CdRhF6 (space group #148) / LDA / mean density of states in a window of roughly ±0.2 eV centred on EF: 0.850 states/eV per atom / DOS spin polarization near EF: -92.44 % / largest local spin magnetic moment μ_spin: 0.518 μ_B
ZrTaNbRu3 (space group #99) / HSE12 / mean density of states in a window of roughly ±0.2 eV centred on EF: 0.677 states/eV per atom
Cd3GeN (space group #221) / N12 / mean density of states in a window of roughly ±0.2 eV centred on EF: 0.479 states/eV per atom
Nb5Zn (space group #189) / r2SCAN+SOC / mean density of states in a window of roughly ±0.2 eV centred on EF: 1.240 states/eV per atom
Al2Cu (space group #47) / HSE06 / mean density of states in a window of roughly ±0.2 eV centred on EF: 0.216 states/eV per atom
Ni2CuIn3 (space group #164) / r2SCAN / mean density of states in a window of roughly ±0.2 eV centred on EF: 0.303 states/eV per atom
1T-zirconium(IV) telluride (space group #164), under uniaxial strain of +3% in the [11-20] direction / HSE06+D3(BJ) / mean density of states in a window of roughly ±0.2 eV centred on EF: 0.192 states/eV per atom / average vF: 4.937 10⁵ m/s / E(ε) − E(0): 5.761 meV per atom / uniaxial stress (tension positive): 2.200 GPa
CuZn3Te4 (space group #215) / TM / mean density of states in a window of roughly ±0.2 eV centred on EF: 0.511 states/eV per atom
WTiV2C4 (space group #25) / HSE06 / mean density of states in a window of roughly ±0.2 eV centred on EF: 0.277 states/eV per atom
ordered Be2Zr0.5Ti0.5 (space group #71), under biaxial strain of +0.5% in the (001) plane / PBEsol / mean density of states in a window of roughly ±0.2 eV centred on EF: 0.553 states/eV per atom / E(ε) − E(0): 0.562 meV per atom / mean in-plane stress (negative in compression): 1.359 GPa
Y2PtZn (space group #38) / LDA / mean density of states in a window of roughly ±0.2 eV centred on EF: 0.820 states/eV per atom / average vF: 3.092 10⁵ m/s
TaSi (space group #62), under uniaxial strain of -0.5% in the [001] direction / OFR2 / mean density of states in a window of roughly ±0.2 eV centred on EF: 0.507 states/eV per atom / E(ε) − E(0): 0.447 meV per atom / uniaxial stress (tension positive): -1.782 GPa
Nb4Cu (space group C2/m) / HSE06 / mean density of states in a window of roughly ±0.2 eV centred on EF: 0.768 states/eV per atom
ZrPt2Ag (space group #123) / rev-vdW-DF2 / mean density of states in a window of roughly ±0.2 eV centred on EF: 0.297 states/eV per atom / average vF: 6.564 10⁵ m/s
Sr2Fe2OS2H2 (space group #139) / PBEsol / mean density of states in a window of roughly ±0.2 eV centred on EF: 0.540 states/eV per atom / DOS spin polarization near EF: -26.12 % / largest local spin magnetic moment μ_spin: 2.864 μ_B
ordered Hf3Te0.5Se1.5 (space group #38), using the Ti6TeSe3 cell parameters / MGGAC / mean density of states in a window of roughly ±0.2 eV centred on EF: 0.294 states/eV per atom
PtPd2Au (space group #123) / WC / mean density of states in a window of roughly ±0.2 eV centred on EF: 1.246 states/eV per atom / average vF: 3.248 10⁵ m/s
Hf2ZrN (space group #65) / optB86b-vdW / mean density of states in a window of roughly ±0.2 eV centred on EF: 0.459 states/eV per atom / average vF: 3.866 10⁵ m/s
TiIn (space group #123) / r2SCAN+SOC / mean density of states in a window of roughly ±0.2 eV centred on EF: 0.701 states/eV per atom / average vF: 4.095 10⁵ m/s / direction-averaged Drude plasma frequency: 4.262 eV / basal-plane Drude plasma energy ħω_p: 4.599 eV / intraband plasma energy for polarisation parallel to the c axis: 3.493 eV / orientationally averaged ρλ figure of merit: 12.22 10⁻¹⁶ Ω m²
Fe3Ga (space group #71), under uniaxial strain of -1% in the [010] direction / LDA / mean density of states in a window of roughly ±0.2 eV centred on EF: 1.214 states/eV per atom / average vF: 1.765 10⁵ m/s / DOS spin polarization near EF: 2.18 % / largest local spin magnetic moment μ_spin: 1.728 μ_B; vs observed: unstrained Fe3Ga (Fm-3m): ordered moment = 2.18 μB (for Fe, 298 K, site D)
CaCu4P2 (space group #166), under biaxial strain of -0.5% in the (0001) plane / MS-B86bl / mean density of states in a window of roughly ±0.2 eV centred on EF: 0.208 states/eV per atom
GdNi4Sn (space group #65) / LDA+U+SOC / mean density of states in a window of roughly ±0.2 eV centred on EF: 0.752 states/eV per atom / largest local spin magnetic moment μ_spin: 6.876 μ_B / max. abs. orbital moment on a single atom: 0.007 μ_B
SrCaCo4Ge4 (space group #65) / PBEsol+SOC / mean density of states in a window of roughly ±0.2 eV centred on EF: 0.479 states/eV per atom
Ti3FeAl4 (space group #123), using the Mn3FeAl4 cell parameters / vdW-DF-C09 / mean density of states in a window of roughly ±0.2 eV centred on EF: 0.828 states/eV per atom
rock-salt ScSe (space group Fm-3m), +0.75% biaxial strain in the (110) plane / r2SCAN / mean density of states in a window of roughly ±0.2 eV centred on EF: 0.612 states/eV per atom / average vF: 6.544 10⁵ m/s / E(ε) − E(0): 1.176 meV per atom / mean in-plane stress (negative in compression): 1.179 GPa
Hf2VAu (space group #123), using the Ti2VAu cell parameters / rSCAN / mean density of states in a window of roughly ±0.2 eV centred on EF: 0.866 states/eV per atom / average vF: 3.907 10⁵ m/s
CuCd (space group #62), using the PdCd cell parameters / PBEsol / mean density of states in a window of roughly ±0.2 eV centred on EF: 0.324 states/eV per atom
Ca2Fe2OS2F2 (space group I4/mmm) / r2SCAN+SOC / mean density of states in a window of roughly ±0.2 eV centred on EF: 0.245 states/eV per atom / largest local spin magnetic moment μ_spin: 3.531 μ_B / max. abs. orbital moment on a single atom: 0.051 μ_B
BaIn2 (space group #74) / LDA / mean density of states in a window of roughly ±0.2 eV centred on EF: 0.240 states/eV per atom
La2Cu2Sn (space group #65) / HISS / mean density of states in a window of roughly ±0.2 eV centred on EF: 0.629 states/eV per atom
ScPtSn (space group #186) / LDA (remark: doubtful) / mean density of states in a window of roughly ±0.2 eV centred on EF: 0.731 states/eV per atom
ScCoC2 (space group P4/nmm) / HSE06 / mean density of states in a window of roughly ±0.2 eV centred on EF: 0.093 states/eV per atom